compound	symmetry	method	critical temperature Tc (Coulomb pseudopotential μ* = 0.10) [K]	critical temperature Tc (Coulomb pseudopotential μ* = 0.16) [K]
PdAl2	Fm-3m	DFT (r2SCAN)	0.90	0.14
BaGa4	I4/mmm	DFT (r2SCAN)	0.75	0.13
A15 V3Ir	Pm-3n	PBEsol+SOC	0.35	0.00
Sr3Ir4Ga4	I-43m	PBEsol+SOC	1.7	0.55
ThRhGa	P-62m	DFT (r2SCAN)	1.1	0.24
LaRhSi3	I4mm	DFT (r2SCAN)	3.6	1.2
ScTe2	Immm	DFT (r2SCAN)	0.88	0.19
SrRh2Ge2	I4/mmm	DFT (r2SCAN)	0.00	0.00
CdI2-type RhTe2	-	PBEsol+SOC	2.6	1.1
BaPtGe	P213	DFT (r2SCAN)	0.00	0.00
YSc4Pd5	P4/mmm	DFT (r2SCAN)	0.00	0.00
Zr2GaGe3	Amm2	DFT (r2SCAN)	0.00	0.00
Sc2Rh4InGa	P4/mmm	DFT (r2SCAN)	0.00	0.00
Hf4GaGe	I422	PBEsol+SOC	0.22	0.00
rock-salt YSb	Fm-3m	PBEsol+SOC	0.00	0.00
Li4RhH4	I4/m	DFT (r2SCAN)	0.34	0.00
Hf4BN3	Pm-3m	PBEsol+SOC	3.7	1.2
BaNi2Si2	Cmcm	DFT (r2SCAN)	0.00	0.00
YSn2	Cmcm	PBEsol+SOC	0.63	0.00
Cr3Si-type Mo3Al	-	DFT (r2SCAN)	0.33	0.00
Cu3Si	I4/mmm	DFT (r2SCAN)	0.00	0.00
ZrNiP2	P4/nmm	DFT (r2SCAN)	0.23	0.00
Nb3Se2	I4/mmm	DFT (r2SCAN)	0.80	0.11
Ti3Mn2Pt	P4/mmm	DFT (r2SCAN)	0.00	0.00